Computed values

Formula; Case; Method; Remark; Result
bare α-Al2O3(0001); "C atom (bonded to 2 H, N and C; 3.3 Å above the adsorbate-free surface's top heavy atom; one of 2 alike) of intact adsorbed Ta(NtBu)(NEt2)3, coverage 0.73 per nm²"; HSE06 ΔSCF on r2SCAN+rVV10 geometries; "not checked against measurements; partly dissociated, with a bond stretched by over 18%"; core-level C 1s binding-energy shift (relative to C bonded to 2 H, N and C in gaseous Ta(NtBu)(NEt2)3, a mean over 6 such atoms) -0.08 eV
uncovered (110) face of tungsten; "C atom (bonded to H and 2 C, and to 3 W of the surface; one of 2 alike) of intact adsorbed MgCp2, surface coverage 0.88 nm⁻²"; RPBE ΔSCF on r2SCAN+rVV10 geometries; "not checked against measurements; partly dissociated, with a bond stretched by over 18%"; core-level C 1s binding-energy shift (relative to C bonded to H, 2 C and Mg in gaseous MgCp2, after adding the adsorbate-free surface's work function) -0.47 eV
bare (010) surface of NiSi (space group Pnma, b < a and b < c); C atom (bonded to H, C and N, and to Ni of the surface) of intact adsorbed pyrrole, surface coverage 0.89 nm⁻²; PBEsol ΔSCF on r2SCAN+rVV10 geometries; "not checked against measurements; the thin slab distorts; the surface is metastable, as it has a lower form"; core-level C 1s binding-energy shift (relative to C bonded to H, N and C in gaseous pyrrole, after adding the adsorbate-free surface's work function) -0.58 eV
low-cristobalite SiO₂ (101) facet terminated by single silanols at 4.9/nm²; "C atom (in C8H19MoN2S; bonded to N and 3 C; one of 2 alike) of the adsorbed product of the step O-Mo(NtBu)2(NMe2)* + H2S → O-Mo(NtBu)2(SH)* + HNMe2 (earlier: Mo(NtBu)2(NMe2)2 binds at O-H and loses NMe2 as HNMe2), surface coverage 0.61 nm⁻²"; r2SCAN ΔSCF on r2SCAN+rVV10 geometries; "not checked against measurements; the product may have lower forms"; "core-level C 1s binding-energy shift (relative to C bonded to N and 3 C in gaseous Mo(NtBu)2(NMe2)2) 0.32 eV; initial-state part of the C 1s shift (relative to C bonded to N and 3 C in gaseous Mo(NtBu)2(NMe2)2) 0.76 eV; final-state (screening) part of the C 1s shift (relative to C bonded to N and 3 C in gaseous Mo(NtBu)2(NMe2)2) -0.44 eV"
bare monoclinic HfO2(-111); "C atom (bonded to H, 2 C and Co; one of 5 alike) of intact adsorbed CoCp(CO)2, coverage 0.76 per nm²"; PBEsol ΔSCF on r2SCAN+rVV10 geometries; not checked against measurements; core-level C 1s binding-energy shift (relative to C bonded to H, 2 C and Co in gaseous CoCp(CO)2) -1.18 eV
uncovered (110) face of tantalum; "C atom (bonded to H, N and C, and to Ta of the surface; C-N 1.40 Å, C-C 1.43 Å, C-surface Ta 2.27 Å) of intact adsorbed pyridine, surface coverage 0.81 nm⁻²"; RPBE ΔSCF on r2SCAN+rVV10 geometries; not checked against measurements; core-level C 1s binding-energy shift (relative to C bonded to H, N and C in gaseous pyridine, after adding the adsorbate-free surface's work function) -1.40 eV
clean β-Si₃N₄(0001) slab; "C atom (bonded to 3 H and C; one of 4 alike) of intact adsorbed Hf(NEtMe)4, surface coverage 0.67 nm⁻²"; PBEsol ΔSCF on r2SCAN+rVV10 geometries; "not checked against measurements; the surface is metastable, as it has a lower form; partly dissociated, with a bond stretched by over 18%"; core-level C 1s binding-energy shift (relative to C bonded to 3 H and C in gaseous Hf(NEtMe)4) 0.33 eV
Ir(111)-(2×2) with 0.25 ML of O in fcc sites; "C atom (bonded to 3 H and N; C-N 1.48 Å; one of 2 alike) of intact adsorbed AlH3(NMe3), surface coverage 0.98 nm⁻²"; RPBE ΔSCF on r2SCAN+rVV10 geometries; "not checked against measurements; at best metastable, as a reacted form is lower"; core-level C 1s binding-energy shift (relative to C bonded to 3 H and N in gaseous AlH3(NMe3), after adding the adsorbate-free surface's work function) -1.61 eV
bare Si(100), with buckled dimers (p(2×2)); "C atom (bonded to 2 H, N and C; C-N 1.46 Å, C-C 1.53 Å; one of 2 alike) of intact adsorbed Hf(NEtMe)4, coverage 0.42 per nm²"; PBEsol ΔSCF on r2SCAN+rVV10 geometries; not checked against measurements; core-level C 1s binding-energy shift (relative to C bonded to 2 H, N and C in gaseous Hf(NEtMe)4) -0.25 eV
SiO₂ on polar 4H-SiC surfaces; "C atom (bonded to 4 Si at 1.87 to 2.01 Å; 2.9 Å from the defect's centre; 1.5 Å into the 4H-SiC from the interface at the Si face (0001) of 4H-SiC) at a C vacancy (charge 0; 3.8 Å into the 4H-SiC from the interface at the Si face (0001) of 4H-SiC) in a stack"; HSE06 ΔSCF; "atoms' shifts narrowly missed their lab check; one small model of the interface"; core-level C 1s binding-energy shift (relative to the mean line inside the 4H-SiC without the defect) 0.38 eV
uncovered (111) face of copper; "C atom (bonded to 2 H, O and C; one of 2 alike) of intact adsorbed ethylene glycol, surface coverage 1.14 nm⁻²"; r2SCAN ΔSCF on r2SCAN+rVV10 geometries; not checked against measurements; "core-level C 1s binding-energy shift (relative to C bonded to 2 H, O and C in gaseous glycol, a mean over 2 such atoms, after adding the adsorbate-free surface's work function) -1.40 eV; initial-state part of the C 1s shift (relative to C bonded to 2 H, O and C in gaseous glycol, a mean over 2 such atoms, after adding the adsorbate-free surface's work function) 1.01 eV; final-state (screening) part of the C 1s shift (relative to C bonded to 2 H, O and C in gaseous glycol, a mean over 2 such atoms, after adding the adsorbate-free surface's work function) -2.41 eV"
clean wz-ZnO(101̄0) surface; "C atom (in C3H7O; bonded to 3 H and C; one of 2 alike) of the adsorbed product of the step Ti(OiPr)4 → Ti(OiPr)3* + OiPr*, surface coverage 0.75 nm⁻²"; HSE06 ΔSCF on r2SCAN+rVV10 geometries; "not checked against measurements; the product may have lower forms"; core-level C 1s binding-energy shift (relative to C bonded to 3 H and C in gaseous Ti(OiPr)4) -0.33 eV